Calculated properties

r²SCAN run on cerium-doped α-Ga2O3, R-3c, with Ce substituting for 1.56% of the Ga atoms (6.5×10²⁰ /cm³), periodic array of neutral dopants, at the undoped r2SCAN lattice, no spin-orbit coupling (remark: not checked against measurements; dopant states pin the Fermi level, so the carrier count is an estimate) finished: dopant scattering potential for electrons (rms matrix element times cell volume, between states 0.59 Å⁻¹ apart and 1.04 eV from the band edge) = 30 eV Å³
TASK on r2SCAN geometries run on cubic ZnS (F-43m) with I/(I+S) = 3.12% (8.0×10²⁰ cm⁻³), periodic array of neutral dopants, at the undoped r2SCAN lattice, no spin-orbit coupling (remark: not checked against measurements) finished: dopant scattering potential for electrons (rms matrix element times cell volume, between states 0.58 Å⁻¹ apart and 1.17 eV from the band edge) = 110 eV Å³
LAK on r2SCAN+rVV10 geometries run on HfS2 (P-3m1) with Br replacing 5.56% of the S atoms, i.e. 1.7×10²¹ Br atoms per cm³, bulk layered crystal, periodic array of neutral dopants, at the undoped r2SCAN+rVV10 lattice, no spin-orbit coupling (remark: not checked against measurements) finished: dopant scattering potential for electrons (rms matrix element times cell volume, between states 0.76 Å⁻¹ apart and 0.17 eV from the band edge) = 21 eV Å³
TASK on r2SCAN geometries run on CdTe (F-43m) with Br on 1.56% of the Te sites (2.3×10²⁰ cm⁻³), periodic array of neutral dopants, at the undoped r2SCAN+rVV10 lattice, no spin-orbit coupling (remark: not checked against measurements) finished: dopant scattering potential for electrons (rms matrix element times cell volume, between states 0.42 Å⁻¹ apart and 0.82 eV from the band edge) = 160 eV Å³
r²SCAN run on Se-substituted cubic BN (F-43m) ([Se] = 1.3×10²¹ cm⁻³, 1.56% of N sites), periodic array of neutral dopants, at the undoped r2SCAN lattice, no spin-orbit coupling (remark: not checked against measurements) finished: dopant scattering potential for electrons (rms matrix element times cell volume, between states 1.74 Å⁻¹ apart and 0.00 eV from the band edge) = 52 eV Å³
LAK on r2SCAN geometries run on InP:N (F-43m, [N] = 1.2×10²¹ cm⁻³, 6.25% of the P sublattice), periodic array of neutral dopants, at the undoped r2SCAN+rVV10 lattice, no spin-orbit coupling (remark: not checked against measurements) finished: dopant scattering potential for electrons (rms matrix element times cell volume, between states 1.07 Å⁻¹ apart and 0.81 eV from the band edge) = 140 eV Å³
r²SCAN run on R3m InGaZnO4 with S substituted for 1.56% of the O atoms (7.7×10²⁰ cm⁻³), crystal with Ga and Zn in separate layers, periodic array of neutral dopants, site beside 1 Ga and 3 Zn, at the undoped r2SCAN lattice, site symmetry 3m, no spin-orbit coupling (remark: not checked against measurements; another form is close in energy, and other methods may prefer it) finished: dopant scattering potential for electrons (rms matrix element times cell volume, between states 0.60 Å⁻¹ apart and 1.09 eV from the band edge) = 17 eV Å³
TASK on r2SCAN geometries run on GaAs:P (F-43m, [P] = 1.4×10²¹ cm⁻³, 6.25% of the As sublattice), periodic array of neutral dopants, at the undoped r2SCAN lattice, no spin-orbit coupling (remark: not checked against measurements) finished: dopant scattering potential for electrons (rms matrix element times cell volume, between states 1.11 Å⁻¹ apart and 0.41 eV from the band edge) = 5 eV Å³
HSE06 on r2SCAN geometries run on ZnTe:Cl (F-43m, [Cl] = 1.1×10²¹ cm⁻³, 6.25% of the Te sublattice), periodic array of neutral dopants, at the undoped r2SCAN+rVV10 lattice, no spin-orbit coupling (remark: not checked against measurements) finished: dopant scattering potential for electrons (rms matrix element times cell volume, between states 1.03 Å⁻¹ apart and 0.39 eV from the band edge) = 120 eV Å³
TASK on r2SCAN geometries run on S-substituted BP (F-43m, 1.56% S occupancy on the P site, 6.7×10²⁰ cm⁻³), periodic array of neutral dopants, at the undoped r2SCAN lattice, no spin-orbit coupling (remark: not checked against measurements) finished: dopant scattering potential for electrons (rms matrix element times cell volume, between states 0.69 Å⁻¹ apart and 0.04 eV from the band edge) = 14 eV Å³
LAK on r2SCAN geometries run on substitutionally Te-doped InAlP2 (P-4m2, 6.25% of P sites, 1.4×10²¹ cm⁻³), ordered alloy, periodic array of neutral dopants, at the undoped r2SCAN lattice, no spin-orbit coupling (remark: not checked against measurements) finished: dopant scattering potential for electrons (rms matrix element times cell volume, between states 1.11 Å⁻¹ apart and 0.14 eV from the band edge) = 90 eV Å³
TASK on r2SCAN geometries run on GaAlAs2 (space group P-4m2) in which S replaces 3.12% of the As atoms (6.8×10²⁰ cm⁻³), ordered alloy, periodic array of neutral dopants, at the undoped r2SCAN lattice, no spin-orbit coupling (remark: not checked against measurements) finished: dopant scattering potential for electrons (rms matrix element times cell volume, between states 1.11 Å⁻¹ apart and 0.00 eV from the band edge) = 92 eV Å³
r²SCAN run on Ta-substituted cubic SrTiO3 (Pm-3m) ([Ta] = 1.0×10²¹ cm⁻³, 6.25% of Ti sites), periodic array of neutral dopants, at the undoped r2SCAN lattice, no spin-orbit coupling (remark: not checked against measurements; forms that distort the whole host were lower) finished: dopant scattering potential for electrons (rms matrix element times cell volume, between states 0.80 Å⁻¹ apart and 0.09 eV from the band edge) = 4 eV Å³
LAK on r2SCAN geometries run on wurtzite CdSe (P63mc) with an I-for-Se substitution level of 2.78%, 4.9×10²⁰ per cm³, periodic array of neutral dopants, at the undoped r2SCAN+rVV10 lattice, no spin-orbit coupling (remark: not checked against measurements) finished: dopant scattering potential for electrons (rms matrix element times cell volume, between states 0.45 Å⁻¹ apart and 0.98 eV from the band edge) = 17 eV Å³
r²SCAN run on α-Ga2O3 (R-3c) doped with Hf on 6.25% of the Ga sites (2.6×10²¹ cm⁻³), periodic array of neutral dopants, at the undoped r2SCAN lattice, no spin-orbit coupling (remark: not checked against measurements) finished: dopant scattering potential for electrons (rms matrix element times cell volume, between states 0.86 Å⁻¹ apart and 1.91 eV from the band edge) = 20 eV Å³
r²SCAN run on R3m InGaZnO4 with B substituted for 6.25% of the Ga atoms (7.7×10²⁰ cm⁻³), crystal with Ga and Zn in separate layers, periodic array of neutral dopants, at the undoped r2SCAN lattice, site symmetry m, no spin-orbit coupling (remark: not checked against measurements) finished: dopant scattering potential for electrons (rms matrix element times cell volume, between states 0.60 Å⁻¹ apart and 1.09 eV from the band edge) = 22 eV Å³